Simulation summary

formula; space group; theory; result
LiCu2BP2O8(OH)2; C2/c; r²SCAN; on-site magnetic moment m_Cu 0.72 μ_B
CrNi14Sb; P4/mmm; r²SCAN; on-site magnetic moment m_Cr -2.84 μ_B
ZnCo₁₄Fe; Amm2, no. 38; r²SCAN; "on-site magnetic moment m_Fe 2.95 μ_B; on-site magnetic moment m_Zn -0.06 μ_B"
CeLa₃O₄Cl₄; Pmm2, no. 25; r²SCAN+U; on-site magnetic moment m_Ce 0.94 μ_B
NbFe₂Te₃; P2₁/m, no. 11; r²SCAN+rVV10; on-site magnetic moment m_Nb -0.54 μ_B
pyrochlore Zr₂Pu₂O₇; -; r²SCAN; on-site magnetic moment m_Pu 4.38 μ_B
Mg₃EuCs₄F₁₂; R3̄m, no. 166; r²SCAN; on-site magnetic moment m_Eu 6.74 μ_B
Rb3MnF7; P4/mbm; r²SCAN+U; on-site magnetic moment m_Mn 2.50 μ_B
CuAgF₆; R3̄, no. 148; r²SCAN; "on-site magnetic moment m_Ag 0.83 μ_B; on-site magnetic moment m_Cu -1.06 μ_B; on-site magnetic moment m_F 0.03 μ_B"
Mg30NiVO32; P4/mmm; r²SCAN+U; "on-site magnetic moment m_Ni 1.69 μ_B; on-site magnetic moment m_V 2.23 μ_B"
CoFe₈Zr₃; R3m, no. 160; r²SCAN; on-site magnetic moment m_Co 2.04 μ_B
CrGaTe₃; Pnma, no. 62; r²SCAN+rVV10; on-site magnetic moment m_Cr 3.17 μ_B